Computed values

At the DFT-r2SCAN level, trigonal HfSi₂C₃ in P3m1 shows a crystal density of 6.176 g/cm^3, a ⟨dNN⟩ of 1.942 Å, a cell length a of 3.227 Å, a cell parameter along the c axis of 16.14 Å and a ⟨d⟩ from the Hf site to its 4 NNs of 2.104 Å.
At the DFT-HSE06 level, triclinic ordered Zn₀.₇₅Cd₀.₂₅Sb₂ in P1 shows a crystal density of 5.447 g/cm^3, a ⟨dNN⟩ of 2.682 Å, a cell length a of 6.021 Å, a b of 6.022 Å, a cell parameter along the c axis of 10.79 Å and a Zn–neighbour distance averaged over the 4 closest atoms of 2.684 Å.